Computed values

(100)-oriented Cu<sub>2</sub>O carrying 5.6 OH/nm² in bridge sites (simulating copper's native oxide) relative to an amorphous HfO<sub>2</sub> substrate carrying 6.7 OH/nm², initial uptake of tetrakis(tert-butoxo)hafnium with no inhibitor, precursor partial pressure 10 Pa by transition-state theory on r2SCAN+rVV10 (no better than guessing on published processes) (remark: this method missed its lab check on sticking probabilities; first steps on ideal surfaces, not a film's selectivity; one patch of a glass that a learned potential made; this approach missed its lab check on selectivity) => log10(rate on oxidised Cu / rate on HfO<sub>2</sub>) at 150 °C 0.0, log10(rate on oxidised Cu / rate on HfO<sub>2</sub>) at 250 °C -0.1, log10(rate on oxidised Cu / rate on HfO<sub>2</sub>) at 350 °C -0.9